Simulation summary

Task: estimate the r²SCAN result for ordered Mg3In0.5Ga0.5 [#123].
Answer: interband ε2 (3 eV) 7.1 and interband ε2 (5 eV) 1.1

Task: estimate the r²SCAN result for Sc3BSb [Pm-3m].
Answer: interband ε2 (0.5 eV) 5.2, interband ε2 (0.75 eV) 15, interband ε2 (1 eV) 21, interband ε2 (1.25 eV) 17, interband ε2 (1.5 eV) 19 and interband ε2 (2 eV) 15

Q: What does r²SCAN give for FeMnCr2N [#123]?
A: The interband ε2 (3 eV) is 15 and the interband ε2 (5 eV) is 10.

Task: estimate the r²SCAN result for Zn9Cu2Y3 [#71].
Answer: interband ε2 (0.5 eV) 85, interband ε2 (0.75 eV) 61, interband ε2 (1 eV) 47, interband ε2 (1.25 eV) 36, interband ε2 (1.5 eV) 27 and interband ε2 (2 eV) 17

Q: What does r²SCAN give for IrTa8 [#139]?
A: The interband ε2 (0.5 eV) is 134, the interband ε2 (0.75 eV) is 48, the interband ε2 (1 eV) is 34, the interband ε2 (1.25 eV) is 31, the interband ε2 (1.5 eV) is 29 and the interband ε2 (2 eV) is 23.

Q: What does r²SCAN give for HfZrAu2Ga2 [P-6m2]?
A: The interband ε2 (3 eV) is 15 and the interband ε2 (5 eV) is 9.1.

Task: estimate the r²SCAN result for ZnPd2Mg8 [#12].
Answer: interband ε2 (3 eV) 6.4 and interband ε2 (5 eV) 2.2

Q: What does r²SCAN give for Ga3PtY3Ge2 [#189]?
A: The interband ε2 (3 eV) is 17 and the interband ε2 (5 eV) is 9.0.

Task: estimate the r²SCAN result for Ni2CaSi2 [#129].
Answer: interband ε2 (0.5 eV) 86, interband ε2 (0.75 eV) 52, interband ε2 (1 eV) 36, interband ε2 (1.25 eV) 18, interband ε2 (1.5 eV) 14 and interband ε2 (2 eV) 12

Task: estimate the r²SCAN result for CrLa3C3 [#63].
Answer: interband ε2 (3 eV) 12 and interband ε2 (5 eV) 7.3

Task: estimate the r²SCAN result for CuBa4Sb3O12 [#229].
Answer: interband ε2 (0.5 eV) 4.6, interband ε2 (0.75 eV) 2.4, interband ε2 (1 eV) 2.0, interband ε2 (1.25 eV) 1.9, interband ε2 (1.5 eV) 2.3 and interband ε2 (2 eV) 1.1

Task: estimate the r²SCAN result for Ga3AuCa [#63].
Answer: interband ε2 (0.5 eV) 61, interband ε2 (0.75 eV) 43, interband ε2 (1 eV) 29, interband ε2 (1.25 eV) 21, interband ε2 (1.5 eV) 21 and interband ε2 (2 eV) 15